Computed values

MgAg2Ga4 (space group Imm2) | DFT-r2SCAN | V/N 18.6 Å³/atom
CaBa<sub>2</sub>Sb<sub>2</sub> (space group Ibam) | r2SCAN+SOC | spin splitting of the valence band 0.00 meV | valence-band spin-splitting strength α<sub>v</sub> 0.00 eV Å | spin splitting Δ<sub>CB</sub> 0.00 meV | spin-splitting parameter α of the conduction band 0.00 eV Å
CsCl-type RhHf | DFT-r2SCAN | ⟨q<sub>Bader</sub>⟩(Hf) 1.62 e | ⟨q<sub>Bader</sub>⟩(Rh) -1.62 e
Y<sub>8</sub>C<sub>3</sub>OS<sub>3</sub> (space group R-3m) | DFT-r2SCAN | volume-specific absorption cross-section σ<sub>abs</sub>/V of a small sphere in H₂O (400–700 nm) 17 μm²/μm³ | volume-specific absorption cross-section σ<sub>abs</sub>/V of a small sphere in H₂O (700–1350 nm) 13 μm²/μm³
Zn<sub>2</sub>Ba<sub>2</sub>As<sub>2</sub>O (space group C2/m) | DFT-r2SCAN | Zn quadrupolar coupling magnitude 7.91 MHz | highest Zn NQR frequency 2.16 MHz | V<sub>zz</sub>(As) -4.50 ×10²¹ V/m² | EFG asymmetry parameter η at the As site 0.72 | As quadrupolar coupling magnitude 33.8 MHz | highest As NQR frequency 18.3 MHz
Pt<sub>3</sub>Sc<sub>2</sub>Si<sub>5</sub> (space group Ibam) | DFT-r2SCAN | Fermi-level density of states 0.26 per eV per atom
In<sub>4</sub>Au<sub>3</sub>AgBa<sub>2</sub> (space group P-4m2) | DFT-r2SCAN | minimum gold–indium bond distance d<sub>min</sub> 2.76 Å | minimum silver–indium bond distance d<sub>min</sub> 2.79 Å | minimum barium–silver bond distance d<sub>min</sub> 3.67 Å
GaZn<sub>2</sub>Cu (space group P4/mmm) | DFT-r2SCAN | number of electrons in occupied 3d states per Cu atom 9.8 | band center ε_3d − E<sub>F</sub> of occupied Cu states -3.62 eV | number of electrons in occupied 3d states per Zn atom 10 | band center ε_3d − E<sub>F</sub> of occupied Zn states -7.99 eV | number of electrons in occupied 4s states per Ga atom 1.6 | band center ε_4s − E<sub>F</sub> of occupied Ga states -6.57 eV